Calculations on orthorhombic PtLa [Cmcm] with PBE yield a density of states within about 0.2 eV of the Fermi level of 0.707 states/eV per atom and a mean Fermi velocity of 5.490 10⁵ m/s.
With LDA, we obtain for IrCu [P-6m2] a density of states within about 0.2 eV of the Fermi level of 1.198 states/eV per atom and a mean Fermi velocity of 3.014 10⁵ m/s.
Calculations on HfZrSe4 [R-3m] (+3% biaxial strain in the (0001) plane) with PBEsol yield a density of states within about 0.2 eV of the Fermi level of 0.286 states/eV per atom, an energy relative to the unstrained cell of 24.82 meV/atom and a mean in-plane stress, positive in tension of 6.069 GPa.
Calculations on W2RuPt [Pmm2] with rSCAN yield a density of states within about 0.2 eV of the Fermi level of 0.747 states/eV per atom and a mean Fermi velocity of 4.379 10⁵ m/s.
Calculations on hexagonal BiAg2Sb [P-6m2] with PBE yield a density of states within about 0.2 eV of the Fermi level of 0.435 states/eV per atom and a mean Fermi velocity of 7.920 10⁵ m/s.
Calculations on GaNbCGe [P3m1] with PBEsol yield a density of states within about 0.2 eV of the Fermi level of 0.475 states/eV per atom.
Calculations on tetragonal CdMg2Cu3Sb4 [P-42m] with LDA yield a density of states within about 0.2 eV of the Fermi level of 0.397 states/eV per atom.
With PBE, we obtain for FeB-type PtY [Pnma] a density of states within about 0.2 eV of the Fermi level of 0.603 states/eV per atom.
With PBE, we obtain for rhombohedral AlInPSb [R3m] (+4.5% biaxial strain in the (0001) plane, other dimensions held) a density of states within about 0.2 eV of the Fermi level of 0.066 states/eV per atom, an energy relative to the unstrained cell of 36.47 meV/atom and a mean in-plane stress, positive in tension of 4.401 GPa.
With LDA, we obtain for hexagonal W4ZrC5 [P-6m2] a density of states within about 0.2 eV of the Fermi level of 0.350 states/eV per atom.
With r²SCAN, we obtain for tetragonal Mo4Ru2NbHf [P4/mmm] a density of states within about 0.2 eV of the Fermi level of 0.999 states/eV per atom.
With optB88-vdW, we obtain for a freestanding sheet of MoW2Ta2S10 a density of states within about 0.2 eV of the Fermi level of 0.320 states/eV per atom.